With ωB97M-V/SMD//B3LYP-D4, we obtain for the aqueous cleavage of the In-O bond of In(OH)2(H2O)-OZn(OH)(H2O)2 (a cluster model of an oxide of In, Ga, Zn or Sn, such as IGZO or ITO) by HCl (3 further explicit waters, etchant at 1 mol/L, its parts already together, a path on which the metal first binds the new group) (remark: this method missed its lab check; the metal has fewer neighbors than in many solids, so may react far more easily than its film; the metal may hold too few waters; ωB97M-V's barriers on metals are below measured ones; forms with a further bridge, which can be much lower, were left out) a gas-phase ΔE_el part of the activation Gibbs energy at 25 °C of 33.7 kJ mol⁻¹, a continuum solvation contribution to the Gibbs energy of activation at 25 °C of 2.2 kJ mol⁻¹, a contribution of the zero-point energy change to the free energy of activation at 25 °C of -2.7 kJ mol⁻¹, a thermal enthalpy contribution to the Gibbs free energy of activation at 25 °C of 0.6 kJ mol⁻¹ and an entropy correction (-TΔS) to the Gibbs activation energy at 25 °C of -3.9 kJ mol⁻¹.

With r2SCAN, we obtain for F_i in a-In-Ga-Zn-O (In:Ga:Zn = 2:1:2) (charge -1, as a fluoride ion, with F bonded to Zn at 1.91 Å, Zn at 2.21 Å, In at 2.40 Å) (remark: a learned potential made the glass) a highest harmonic wavenumber of the defect with the host atoms frozen of 403 1/cm and a net Bader charge of that fluorine atom of -0.78 e.

With ωB97X-D3(BJ), we obtain for gaseous NbO(OH)⁺ (doublet, cation of: hydroxooxoniobium) a harmonic vibrational wavenumber (mode 1 of 6, in increasing order) of 216 1/cm, a harmonic vibrational wavenumber (mode 2 of 6, in increasing order) of 437 1/cm, a harmonic vibrational wavenumber (mode 3 of 6, in increasing order) of 558 1/cm, a harmonic vibrational wavenumber (mode 4 of 6, in increasing order) of 813 1/cm, a harmonic vibrational wavenumber (mode 5 of 6, in increasing order) of 1120 1/cm and a harmonic vibrational wavenumber (mode 6 of 6, in increasing order) of 3844 1/cm.

Calculations on an O atom (bonded to 1 In and 3 Zn at 1.95 to 2.09 Å) in a-InZnO (In:Zn = 1:3) (defect-free, quenched sample 3) with HSE06 on r2SCAN geometries (remark: such values missed their lab check; a learned potential made the glass) yield a nuclear quadrupole coupling constant C_Q of ¹⁷O of 2.06 MHz.

Calculations on wurtzite AlN with Be on 8.33% of the cation sites and O on 8.33% of the anion sites (stress-free, one quasi-random Al44Be4N44O4 cell, single domain) with r2SCAN (remark: the same calculation in r2SCAN+rVV10 missed its lab check) yield a d33 piezoelectric coefficient of 5.1 pm/V, a d31 piezoelectric coefficient of -1.8 pm/V, a d15 piezoelectric coefficient of -1.9 pm/V and a d33,f piezo coefficient of a clamped thin film (c-axis direction) of 4.12 pm/V.

With r2SCAN on r2SCAN+rVV10 geometries, we obtain for a freestanding (0001)-oriented film of wurtzite ZnO (P63mc, 7 cation layers thick) (bare) (remark: not checked against measurements; unsure, as the film's gap is nearly or fully closed in r2SCAN+rVV10; includes the effect of the field from its faces' net charge) a surface excess energy per unit area relative to the parent crystal, averaged over both sides of 1.930 J m⁻² and an energy relative to bulk wurtzite (P63mc) of 311.0 meV per cation.

Calculations on a C atom (bonded to 2 H, N and C; one of 3 alike) of intact adsorbed NEt3 on a-HfO₂ (6.7 OH/nm²) (coverage 0.84 per nm²) with r2SCAN ΔSCF on r2SCAN+rVV10 geometries (remark: not checked against measurements; one small patch, and a learned potential made the glass) yield a core-level C 1s binding-energy shift (relative to C bonded to 2 H, N and C in gaseous NEt3) of -1.00 eV, an initial-state part of the C 1s shift (relative to C bonded to 2 H, N and C in gaseous NEt3) of 0.29 eV and a final-state (screening) part of the C 1s shift (relative to C bonded to 2 H, N and C in gaseous NEt3) of -1.29 eV.

With LDA, we obtain for Be/Ta co-substituted rutile TiO₂ (1 Be and 2 Ta per 8 f.u., each replacing one Ti) (lowest arrangement found, stress-free, space group Cm, the ideal rutile cell's axes a ≤ b, single domain at 0 K and fixed strain) (remark: the same calculation in r2SCAN+rVV10 missed its lab check; the rutile cell is partly reconstructed; the cell is polar, so this may be a frozen ferroelectric's response; undoped rutile TiO2 comes out much too soft) a ⟨ε_s⟩ of 69.0, an ε_s along a of 58.3, a static relative permittivity along the b axis of 97.1 and a zero-frequency relative permittivity for E ∥ c of 51.6.

With transition-state theory on optB88-vdW//r2SCAN+rVV10 (no better than guessing on published processes), we obtain for the initial uptake of HfI4 after the inhibitor butylphosphonic acid (100 Pa; a full layer wherever it stays) on clean (0001) surface of ruthenium in comparison with amorphous HfO₂ bearing 6.7 OH per square nanometer (precursor at 10 Pa) (remark: r2SCAN+rVV10 missed its lab check on sticking probabilities; first steps on ideal surfaces, not a film's selectivity; one patch of a glass that a learned potential made; this approach missed its lab check on selectivity; uptake on HfO2 is rough; uptake on Ru(0001) may be too low) a log10 of the uptake rate ratio of Ru(0001) to HfO₂ at 150 °C of -44.5 and a log10 of the uptake rate ratio of Ru(0001) to HfO₂ at 250 °C of -35.9.

With r2SCAN, we obtain for the 12 O atoms (those within 4 Å of the defect) at interstitial H (charge -1; as H on metal; nearest metals In at 2.0 Å, In at 2.0 Å, In at 2.8 Å, In at 2.9 Å and In at 3.0 Å) in a-In–Ga–Zn–O with cation ratio In:Ga:Zn = 3:1:1 (remark: not checked against measurements; a learned potential made the glass; usually not the lowest form at this charge; includes a lasting rearrangement of the glass; without the cell's charged background, about 0.2 eV higher per unit of positive charge) a mean initial-state O 1s core-level shift (CLS) in binding energy vs. the same atoms without the defect of -0.10 eV.

Calculations on the etch step (*O)2SiF2 + PF5(g) → (*O)SiF3 + *OPF4 (PF5 breaking the Si-O back bond) on low-quartz SiO₂ (0001) surface covered with geminal silanols at 9.7 OH groups per nm² (1.44 nm² cell) with transition-state theory on HSE06-D3(BJ)//r2SCAN+rVV10 with a ωB97M-V cluster correction (remark: r2SCAN+rVV10 missed its lab check on barriers) yield a log10 of the forward rate per vacant site (s⁻¹) from the gas at a reactant partial pressure of 1 Torr and 25 °C of -46.5, a log10 of the forward rate per vacant site (s⁻¹) from the gas at a reactant partial pressure of 1 Torr and 250 °C of -26.9, a log10 of the forward rate per vacant site (s⁻¹) from the gas at a reactant partial pressure of 1 Torr and 600 °C of -16.3, a log base 10 of the per-second reaction rate constant of the adsorbed species at 25 °C of -41.4, a log base 10 of the per-second reaction rate constant of the adsorbed species at 250 °C of -19.4 and a log base 10 of the per-second reaction rate constant of the adsorbed species at 600 °C of -7.8.

With r2SCAN+rVV10, we obtain for layered hexagonal AlN doped with 33.3 cat% Lu, held flat (clamped to the wurtzite phase's (0001) plane at +3% biaxial strain, one quasi-random Al32Lu16N48 cell) a mean Al charge state from Bader partitioning, positive for electron loss of 2.50 e, a mean Lu charge state from Bader partitioning, positive for electron loss of 1.91 e and a mean N charge state from Bader partitioning, positive for electron loss of -2.31 e.

With LAK on r2SCAN geometries, we obtain for an In atom (bonded to 6 O; 2.94 Å from the defect) at an O vacancy holding two H (charge 0; as two H on metals; the missing O was bonded to 3 In and 1 Zn; nearest metals Zn at 1.9 Å, In at 2.2 Å, In at 2.2 Å, In at 2.3 Å and Zn at 3.0 Å) in amorphous InGaZnO4 (remark: such values missed their lab check, which had only other elements; a learned potential made the glass) a ¹¹⁵In NQCC (C_Q) of -285 MHz.

With ωB97M(2)//PBE0-D3(BJ), we obtain for the gas-phase reaction PF3 + NH3 → PF2(NH2) + HF (remark: not checked against measurements) a ΔH(298 K) of reaction of 49.2 kJ mol⁻¹.

With r2SCAN+rVV10, we obtain for La–Ce co-doped polar o-phase ZrO₂ (Pca2_1) with La on 12.5% and Ce on 6.25% of cation sites, compensated by vacancies on 3.12% of O sites (stress-free, one quasi-random Zr26La4Ce2O62 cell) (remark: the polar phase is strongly distorted) a CN_eff(La) of 7.2, an average bond length of La of 2.427 Å, a CN_eff(Zr) of 6.5, an average bond length of Zr of 2.145 Å, a CN_eff(Ce) of 7.5 and an average bond length of Ce of 2.327 Å.

Calculations on interstitial Cu in zinc-blende SiGe (space group F-43m) (an ordered alloy, in its lowest form at each charge) with DD-r2SCAN (remark: not checked against measurements) yield a V_rel (q = 0) of 6.9 Å^3, a formation energy sensitivity to equibiaxial tensile strain in the (001) plane for the defect with charge 0, ∂E_form/∂ε of -49 meV/% and a formation energy change per unit tensile strain under [110] uniaxial stress, defect charge 0 of -23 meV/%.

Calculations on interstitially incorporated Ga in amorphous Si₄O₅N₂ (charge +2, mean over cells' lowest sites) with r2SCAN (remark: this method missed its lab check; a learned potential made the glass; charge or spin leaves the guest in some cells) yield a minimum interatomic distance to Ga of 1.83 Å.

Calculations on an O atom (bonded to 3 In; 3.96 Å from the defect) at an O vacancy holding two H (charge 0; as two H on metals; the missing O was bonded to 4 In; nearest metals In at 2.1 Å, In at 2.4 Å, In at 2.7 Å, In at 2.8 Å and In at 3.5 Å) in glassy In₂O₃ with HSE06 on r2SCAN geometries (remark: such values missed their lab check; a learned potential made the glass; includes a lasting rearrangement of the glass) yield a nuclear quadrupole coupling constant C_Q of ¹⁷O of 5.11 MHz.

Calculations on P on Si's site in β-Si3N4 (space group P63/m) (net spin 1 μB at charge 0 and 0 μB at charge -1, in a metastable form at charge 0) with r2SCAN + one-dimensional multiphonon theory with HSE06 coupling (remark: one charge is never the lowest (negative U); it has rearranged away from the named sites; one vibration describes it poorly; other routes probably dominate; such values missed their lab check badly, and real capture can be far faster) yield a hole trapping cross-section at 300 K, direct multiphonon mechanism, trap charge -1 before capture of 2.2e-16 cm².

Calculations on the reaction SiCl(NH₂)(g) + e⁻ → SiCl⁺(g) + NH₂⁻(g) + e⁻ with r2SCAN-D4//ωB97X-D3(BJ) (remark: not checked against measurements) yield a thermochemical threshold at 0 K of 11.27 eV.

With ωB97M-V/SMD//B3LYP-D4, we obtain for the second transition state in the aqueous cleavage of the Si-Si bond of SiH2(OH)-SiH(SiH3)2 (a cluster model of silicon) by OH⁻ (3 further explicit waters, etchant at 1 mol/L, direct path with no adduct; at this point: H transfer) an IAO charge on the central Si atom of 1.35 e and an IAO atomic charge on the departing Si atom of -0.18 e.

Calculations on S substituting for As (S_As) in gallium(III) arsenide (charge +1) with PBEsol yield a separation between the sulfur atom and each of its 4 nearest gallium atoms of 2.49 Å and a spring constant along the S–Ga axis for each of the 4 nearest Ga atoms of 2.3 eV/Å².

With ωB97M-V//ωB97X-D3(BJ), we obtain for the gas-phase dissociation In(iPr)3 → In(iPr)2 + iPr (remark: not checked against measurements) a ΔE_diss(0 K) of 2.23 eV.

Calculations on a vacancy of Se beside a vacancy of Se in the same plane in free-standing monolayer GaSe with rev-vdW-DF2 (remark: not checked against measurements) yield a pairing energy for neutral pair from neutral constituents (energy cost of separating the pair) of 0.18 eV.